Mg4Pd3Pt (R-3m)
functional: r2SCAN
mean Bader basin volume V_Bader of Mg: 5.4 Å³
mean Bader basin volume V_Bader of Pd: 24.8 Å³
mean Bader basin volume V_Bader of Pt: 29.0 Å³

copper iodide (CuI) (P-3m1)
functional: r2SCAN+rVV10
mean Bader basin volume V_Bader of Cu: 14.4 Å³
mean Bader basin volume V_Bader of I: 38.0 Å³